Computed values

* strontium lanthanum silicide SrLaSi3 (space group Cmcm, No. 63): DFT-r2SCAN nearest-neighbour Si–Si distance 2.32 angstrom, shortest Sr–Si distance 3.19 angstrom, shortest La–Si distance 3.27 angstrom
* Ca2Ag4InAl3 intermetallic (space group P-4m2, No. 115): DFT-r2SCAN shortest Ag–Al distance 2.53 angstrom, shortest Ag–In distance 2.75 angstrom, shortest Ca–Ag distance 3.34 angstrom
* AgAsOF4 (space group P21/c, No. 14): DFT-r2SCAN shortest As–F distance 1.74 angstrom, shortest As–O distance 1.81 angstrom, shortest Ag–O distance 2.36 angstrom
* TaH6C2O2Br3 (space group P-1): r2SCAN+rVV10 shortest H–C distance 1.09 angstrom, shortest C–O distance 1.41 angstrom, shortest Ta–O distance 1.82 angstrom, shortest Ta–Br distance 2.49 angstrom
* Ba7Pt5 intermetallic (space group C2/m, No. 12): DFT-r2SCAN shortest Ba–Pt distance 3.10 angstrom
* Ti4C3P (space group R-3m, No. 166): DFT-r2SCAN shortest Ti–C distance 2.11 angstrom, shortest Ti–P distance 2.51 angstrom
* Y6SnP2Se3 (space group C2/m, No. 12): DFT-r2SCAN shortest Y–P distance 2.78 angstrom, shortest Y–Se distance 2.89 angstrom, shortest Y–Sn distance 2.95 angstrom
* potassium calcium mercury antimonide K2CaHgSb2 (space group Ibam, No. 72): r2SCAN+rVV10 shortest Hg–Sb distance 3.01 angstrom, shortest Ca–Sb distance 3.10 angstrom, shortest K–Sb distance 3.45 angstrom
* La2Pd3Sn4Ge (space group P-4m2): DFT-r2SCAN shortest Pd–Sn distance 2.58 angstrom, shortest Sn–Ge distance 2.73 angstrom, shortest La–Pd distance 3.51 angstrom
* Cr5Rh6Ir intermetallic (space group Immm, No. 71): DFT-r2SCAN shortest Cr–Rh distance 2.64 angstrom, shortest Cr–Ir distance 2.66 angstrom
* sodium uranium titanium telluride Na2UTiTe4 (space group P2/m, No. 10): r2SCAN+rVV10 shortest Ti–Te distance 2.92 angstrom, shortest U–Te distance 3.06 angstrom, shortest Na–Te distance 3.11 angstrom
* LaMgAg4Zn2 (space group R-3m): DFT-r2SCAN shortest Mg–Ag distance 2.66 angstrom, shortest Ag–Zn distance 2.69 angstrom, shortest La–Ag distance 3.19 angstrom